Calculated properties

At the PBEsol level, Sc2Ir3Al (space group Cmmm) shows a modulus of rigidity (G) of 97 GPa and a tensile modulus of 250 GPa.
According to HSE06, Ca4NF5 (space group Immm) has a calculated min. direct gap of 3.59 eV.
At the r²SCAN level, the (100) facet of orthorhombic O12Sc2W3 shows an ionization potential (IP) of 8.49 eV.
At the the study of adsorption in HSE06+D4 (starting from r2SCAN's structures) level, the (001) surface of Sn3WO6 (space group C2/c) shows an adsorption energy E_ads of OH calculated using HSE06 with the D4 dispersion correction of 0.86 eV.